According to r2SCAN ΔSCF on r2SCAN+rVV10 geometries, a surface O atom (bonded to 3 Hf, and to Si of the adsorbate; 1.4 Å below the adsorbate-free surface's top heavy atom) beside the adsorbed product of the step O-SiH2(NHtBu)* + H2O → O-SiH2(OH)* + tBuNH2 (earlier: SiH2(NHtBu)2 binds at O-H and loses NHtBu as tBuNH2) on hydroxylated monoclinic HfO2(-111), with 2.3 terminal OH and 2.3 bridging OH per nm² (coverage 0.76 per nm²) (remark: its lab check passed, but had no case like this; the product may have lower forms) has an O 1s core ionization energy (relative to the vacuum level of the surface with no adsorbate, calibrated using one experimental peak) of 535.74 eV, a binding energy offset of the oxygen 1s photoemission peak from the substrate's own peak of 0.53 eV, a ΔBE_initial(O 1s) vs. substrate peak of 0.08 eV and a final-state contribution to the O 1s core-level shift relative to the substrate peak of 0.45 eV.
According to RPBE//rev-vdW-DF2, the reaction CH3CH2OH* → CH2CH2OH* + H* on Mo(110) precovered with 8.9 Cl per nm² (1.12 nm² cell) (remark: the layer rearranges into a higher form than its reference, and a lower one may exist; it binds differently on the clean surface) has a ΔETS relative to the clean surface (gas-phase reference for both) of 2.04 eV.
At the HSE06 level, the hafnium-magnesium pair (Hf(Al)–Mg(Al)) in AlN (charge -1, spin 1/2, about Cs symmetry, nucleus: Al with 4 N at 1.87 to 1.91 Å, 3.25 Å from the atom with the most spin) shows a ²⁷Al nuclear quadrupole coupling constant (NQCC) of 3.30 MHz, an asymmetry parameter of the electric-field-gradient (EFG) tensor of 0.24, a net unpaired spin inside the atomic Voronoi polyhedron of 0.011 electrons, a Ns↑ − Ns↓ in the atom's PAW sphere of 0.004 electrons, an atomic p spin population ρp (PAW sphere) of 0.004 electrons and a Nd↑ − Nd↓ in the atom's PAW sphere of 0.001 electrons.
According to ωB97M-V//r2SCAN+rVV10, SiHCl3 adsorbed on bare GaN(10-10) (coverage 1.01 per nm², intact) (remark: not checked against measurements; at best metastable, as a reacted form is lower in r2SCAN+rVV10) has an Ead (negative values indicate attraction to the surface) of -0.79 eV.
According to transition-state theory with Eckart tunneling on ωB97M-V//ωB97X-D3(BJ), the gas-phase protolysis Ta((CH3)3CN)(N(CH3)2)3 + H2O2 → Ta((CH3)3CN)(N(CH3)2)2(OOH) + HN(CH3)2 (remark: this method missed its lab check on rates; part of the path wasn't followed, so the barrier may be higher; overstated, as the saddle lies below the reactants) has a log10(k∞/k_coll) at 100 °C of -1.3, a log10(k∞/k_coll) at 200 °C of -2.3, a log10(k∞/k_coll) at 300 °C of -2.9 and a log10(k∞/k_coll) at 400 °C of -3.3.
At the r2SCAN level, a Zn atom (bonded to 4 O; to 5 O without the defect; 3.29 Å from the defect) at an O vacancy (charge +2; the missing O was bonded to 1 Ga and 3 Zn; nearest metals Zn at 2.1 Å, Zn at 2.3 Å, Zn at 2.5 Å, Ga at 3.1 Å and Zn at 3.3 Å) in amorphous Ga-Zn-O with Ga:Zn = 1:2 (remark: not checked against measurements; a learned potential made the glass; includes a lasting rearrangement of the glass; without the cell's charged background, about 0.2 eV higher per unit of positive charge; with the core hole its sign may differ) shows an initial-state ΔBE(Zn 1s) vs. the Zn mean in the defect-free film of 0.36 eV and an initial-state Zn 1s core-level binding energy shift relative to the same atom in the defect-free structure of 0.33 eV.
At the PBEsol level, an NbOI2-type monolayer of NbOI2 (at +1% biaxial strain, relaxed from a polar start) (remark: the same calculation in r2SCAN+rVV10 missed its lab check) shows a metal-site polar displacement along the M–O chains of 0.104 Å.
At the HSE06 level, an indium-vacancy complex (In(Ge)–V(Ge)) in Ge (at the measured lattice, charge -2, spin 1/2, about C2h symmetry, nucleus: Ge with 4 Ge at 2.44 to 2.46 Å, 2.46 Å from the atom with the most spin, mean of 4 alike) (remark: probably depends on the cell's size; sensitive to the k-mesh; rough, as it's sensitive to the k-mesh; the isotropic part lacks core polarization) shows an isotropic ⁷³Ge hyperfine constant of -1.47 MHz and an anisotropic ⁷³Ge hyperfine coupling constant b (A∥ = a + 2b) of -1.44 MHz.
At the r2SCAN level, Ga-doped MgZnO2 (Pmc2₁), 12.5% Ga_Zn, 2.6×10²¹ cm⁻³ (ordered alloy, periodic array of neutral dopants, at the undoped r2SCAN lattice, no spin-orbit coupling) (remark: not checked against measurements) shows a number of conduction-band electrons per donor of 1.
According to r2SCAN, indium on the silicon site near the interface of a-SiO2 on a-InGaZnO4 (0.9 Å into the amorphous SiO2 from interface 2, at a site bonded to 4 O) (remark: one site in one model; shallow levels aren't counted; includes a wider rearrangement of the stack) has a thermodynamically stable charge state with EF at the valence band maximum of amorphous InGaZnO4 of 0.00 e and a stable charge state with the Fermi level at the conduction band minimum of a-InGaZnO4 of -1 e.
According to RPBE at r2SCAN's lattice, N on O's site next to N on O's site in MgO (Fm-3m) (charge +2, D2h symmetry, local vibrational mode: the 2nd highest of 2) (remark: its lab check passed, but had no case like this) has a vibrational frequency in the harmonic approximation of 744 cm-1.
At the PBEsol level, the band of the bend of CH bonded to two C and Pt (mixed with the C-C stretch of CH bonded to two C and Pt; the highest in wavenumber of 4 such; one mode per cell) at the reacting site after the step Pt(MeCp)Me3 → Pt(MeCp)Me2* + Me* on pristine Ir(111) (1.0 nm² cell) (remark: such values missed their lab check in r2SCAN+rVV10; other bonds also changed, which the equation doesn't show; the product may have lower forms) shows a vibrational frequency in the harmonic approximation of 1310 cm-1.
According to harmonic transition-state theory on RPBE//rev-vdW-DF2, the reaction Mo(C6H6)2* → Mo(C6H6)* + C6H6* on Si-terminated tetragonal MoSi2(112) precovered with 15.7 Si per nm² (1.65 nm² cell) (remark: the search may have missed a lower arrangement of the layer; the layer is metastable; the path may rise further; only an estimate, as no saddle converged; may be too fast, as any rise to the separated fragments isn't counted) has a decadic logarithm of the forward rate coefficient in s⁻¹ at 200 °C of 3.6, a decadic logarithm of the forward rate coefficient in s⁻¹ at 300 °C of 5.0, a decadic logarithm of the forward rate coefficient in s⁻¹ at 400 °C of 6.0 and a base-10 logarithm of the reactive sticking coefficient at 300 °C of -11.3.
According to r2SCAN+rVV10, the TiN/ZnO/TiN stack in short circuit ((0001)-oriented wurtzite film, N-terminated (111) electrodes) (8 cation planes thick, rock-salt TiN strained to fit the film, single domain, planes counted from the interface that the polarization points away from) (remark: not checked against measurements; an electrode reconstructed; an interface reacted) has a cation–anion polar displacement along the film normal in cation plane 1 of 0.54 Å, a cation–anion polar displacement along the film normal in cation plane 2 of 0.60 Å, a cation–anion polar displacement along the film normal in cation plane 3 of 0.61 Å, a cation–anion polar displacement along the film normal in cation plane 4 of 0.62 Å, a cation–anion polar displacement along the film normal in cation plane 5 of 0.62 Å and a cation–anion polar displacement along the film normal in cation plane 6 of 0.62 Å.
At the ωB97X-D3(BJ) level, the transition state of the gas-phase protolysis Pt(MeCp)(CH3)3 + (CH3)3CNH2 → Pt((CH3)3CNH)(MeCp)(CH3)2 + CH4 (singlet path) shows an interatomic distance R(Pt-C) of the cleaving bond of 2.37 Å, a Pt-C Mayer bond order (breaking bond) of 0.46, an interatomic distance R(H-N) of the cleaving bond of 1.39 Å, a H-N Mayer bond order (breaking bond) of 0.29, a r(Pt–N) for the bond being formed of 2.11 Å and a Mayer bond order between the bond-forming Pt and N atoms of 0.58.
At the DD-RSH-CAM level, a palladium-for-bismuth substitution (Pd(Bi)) in rhombohedral Bi2Se3 (remark: spin-orbit coupling matters here, and is left out; less sure for a partly filled d or f shell; a charge may not be stable; this method missed its lab check) shows a charge-state transition level (0/+) referenced to the VBM of 0.11 eV, a donor ionization energy (0/+) of 0.63 eV, an acceptor ionization energy (-/0) of 0.26 eV and a charge-state transition level (-/0) under the CBM of 0.48 eV.
At the harmonic transition-state theory on optB88-vdW//rev-vdW-DF2 level, Si3H8* → SiH3SiHSiH3* + H* on Br-precovered, Si-terminated NbSi2(10-12) (6.5 Br/nm²) (1.53 nm² cell) (remark: the same calculation in rev-vdW-DF2 missed its lab check on clean surfaces' barriers; the surface itself rearranges; the layer rearranges into a higher form than its reference, and a lower one may exist; the barrier may be far too high, as the top wasn't joined to the reactant; getting through the layer probably has a higher barrier; no saddle, as the path falls straight to the products) shows a log10 γ (reaction probability per gas-phase collision with the surface, no blocking by the layer, 300 °C) of -11.9.
According to optB88-vdW//rev-vdW-DF2, the reaction Al(EtCp)(CH3)2* → Al(EtCp)(CH3)* + CH3* on Al-terminated RuAl(100) (remark: the same calculation in rev-vdW-DF2 missed its lab check; an adsorbate's ring lies on the surface, and has nearly left its metal) has an activation energy from the adsorbed reactant of 0.92 eV.
According to r2SCAN+rVV10, Pca2₁ ZrO2 ((101) film at +3% biaxial strain, uniform polarization reversal with the polar and spacer layers swapping roles) (remark: not checked against measurements) has a ferroelectric switching barrier of 8.4 meV per formula unit, a ferroelectric polarization Ps along c, half of the total reversal 2P_s of 41.8 μC/cm2 and a spontaneous polarization along the film normal of 29.3 μC/cm2.
At the r2SCAN level, a nickel-for-carbon substitution (Ni(C)) in V2AlC (P63/mmc) shows a local magnetic moment on Ni of 0 μB, an Ω_rel of 12.6 Å³ and a minimum Ni-V distance of 2.09 Å.
According to r2SCAN, a rhodium-for-titanium substitution (Rh(Ti)) in Pb2ZrTiO6 (R3m) has a Bader charge of the Rh atom in charge state +2 of 1.98 e, a Bader charge of the Rh atom in charge state +1 of 1.88 e, a Bader charge of the Rh atom in charge state 0 of 1.69 e, a Bader charge of the Rh atom in charge state -1 of 1.43 e and a Bader charge of the Rh atom in charge state -3 of 0.66 e.
According to rev-vdW-DF2, the dissociation of adsorbed CH3F into adsorbed CH3 and F on Ni/Si-terminated NiSi(010) (b < a < c setting) (remark: a structure isn't fully relaxed) has a transition-state C–F bond length for the bond being broken of 1.87 Å, a magnitude of the TS imaginary frequency with the slab atoms held fixed of 384 cm-1, a q_Bader(ads) at the TS of -0.43 e and a ZPE difference between transition state and initial state of -0.09 eV.
According to r2SCAN on HSE06 geometries, Ga on Al's site next to a vacancy of Al in alpha-Al2O3 (R-3c) (charge -2, spin 1/2, about C1 symmetry, nucleus: Al with 6 O at 1.86 to 1.94 Å, 1.89 Å from the atom with the most spin) (remark: the isotropic part lacks core polarization) has a ²⁷Al Fermi contact coupling A_iso of -19.0 MHz and an axial part b of the aluminum-27 hyperfine interaction (A∥ = A_iso + 2b) of 0.87 MHz.
At the rev-vdW-DF2 level, O on Se's site beside O on Se's site across the layer in free-standing monolayer 2H-MoSe2 (remark: a lower bound, as the guest's own compounds aren't counted; not checked against measurements) shows a neutral-state formation energy, Mo-rich, relative to O2 gas for O of -5.29 eV and a neutral-state formation energy, Se-rich, relative to O2 gas for O of -3.45 eV.
According to ωB97M-V/SMD//B3LYP-D4, the aqueous cleavage of the Ge-H bond of GeH2(SiH3)-H (a cluster model of SiGe) by F⁻ with NH4⁺ (3 further explicit waters, etchant at 1 mol/L, its parts already together, direct path with no adduct) (remark: this method missed its lab check; the change with temperature is unreliable; ωB97M-V's barriers for Ge and SiGe are far above those from measured etch rates) has a largest free energy barrier at 80 °C measured from the reactants or any preceding minimum of 152.3 kJ mol⁻¹ and a common logarithm of the transition-state theory (TST) rate per bond per second with 1 molar pre-associated etchant at 80 °C of -9.7.
At the HISS level, the sulfur-hydrogen pair (S(O)–H(i)) in quartz (SiO2) (P3221) (net spin 1 μB at charge 0 and 0 μB at charge -1, in a metastable form at charge -1) (remark: one charge is never the lowest (negative U); such values missed their lab check) shows a reorganization energy in charge state 0, from the optimized geometry of charge state -1 of 2.65 eV and a reorganization energy in charge state -1, from the optimized geometry of charge state 0 of 2.75 eV.
At the LAK on r2SCAN geometries level, a Ga atom (bonded to 4 O; 3.44 Å from the defect) at interstitial H (charge -1; as a hydroxyl; nearest metals Zn at 2.2 Å, Ga at 2.6 Å, Ga at 2.7 Å, Ga at 2.8 Å and Ga at 2.9 Å) in amorphous Ga-Zn oxide (Ga:Zn = 5:1) (remark: such values missed their lab check; a learned potential made the glass; metals trap two of the electrons; includes a lasting rearrangement of the glass) shows a ⁷¹Ga quadrupole coupling C_Q (eQV_zz/h) of 19.8 MHz.
According to HSE06 (relaxed in HSE06), interstitial H in amorphous In-Hf oxide (In:Hf = 5:1) (remark: a learned potential made the glass; not checked against measurements; the RPA puts such levels lower in energy; some of its traps are shallow in r2SCAN, and may ionise in a larger cell) has an inter-sample standard deviation of the +1/-1 thermodynamic charge transition level, between the lowest-energy sites of each charge state of 0.20 eV.
At the r2SCAN+rVV10 level, the etch step SOCl2(g) → Cl (on 3 Y) + SOCl (on 1 O and 1 Y) (SOCl2 breaking its S-Cl bond) on bare (111) surface of cubic bixbyite Y2O3 (1.94 nm² cell) (remark: not checked against measurements; no saddle was found; the barrier from the intact adsorbed state is unknown) shows an activation barrier with respect to the path's initial configuration of 0.00 eV.
According to r2SCAN, an arsenic-vacancy complex (As(C)–V(C)) in C (Fd-3m) (net spin 1 μB at charge 0 and 0 μB at charge -1) (remark: this method missed its lab check) has an acceptor ionization energy (-/0) of 1.00 eV and a charge-state transition level (-/0) under the CBM of 3.36 eV.
According to harmonic transition-state theory on r2SCAN+rVV10//rev-vdW-DF2, the reaction H2* + I* → HI* + H* on Al-terminated D023-ZrAl3(110) (remark: the same calculation in rev-vdW-DF2 missed its lab check on barriers) has a log10 of the forward reaction rate per site in s⁻¹ at unit coverages and 200 °C of -6.1, a log10 of the forward reaction rate per site in s⁻¹ at unit coverages and 300 °C of -3.3, a log10 of the forward reaction rate per site in s⁻¹ at unit coverages and 400 °C of -1.3 and a common logarithm of the rate constant of the back reaction in s⁻¹ per site, at 300 °C and unit coverages of 11.5.
At the DD-RSH-CAM level, a potassium-for-tellurium substitution (K(Te)) in alpha-TeO2 shows a nearest-neighbor K-O distance (charge state +1) of 2.49 Å, a K displacement from the ideal lattice site, charge state +1 of 0.54 Å, a nearest-neighbor K-O distance (charge state -1) of 2.50 Å, a K displacement from the ideal lattice site, charge state -1 of 0.64 Å, a nearest-neighbor K-O distance (charge state -3) of 2.53 Å and a K displacement from the ideal lattice site, charge state -3 of 0.68 Å.